First-principles data

Chevrel-phase BaMo6S8, (0001) plane strained biaxially by -1%
functional: MACE-MPA-0 (machine-learned potential)
ΔE vs. the undeformed cell: 1.074 meV per atom
⟨σ_∥⟩ (tension positive): -0.892 GPa

InCr3O4Cl4, free-standing 2D crystal, -0.75% in-plane biaxial strain
functional: PET-OMat-S (machine-learned potential)
ΔE vs. the undeformed cell: 1.188 meV per atom
average in-plane stress σ_2D (+ tensile, − compressive): -1.159 N/m

NaCuHfSe3 (space group Pnma), +1.2% [001] uniaxial strain
functional: PET-OMat-S (machine-learned potential)
ΔE vs. the undeformed cell: 0.759 meV per atom
uniaxial stress (tension positive): 0.907 GPa

TaW3O8 (space group Pmmm), (100) plane strained biaxially by -0.75%
functional: PET-OMAD-S (machine-learned potential)
ΔE vs. the undeformed cell: 2.181 meV per atom
⟨σ_∥⟩ (tension positive): -4.104 GPa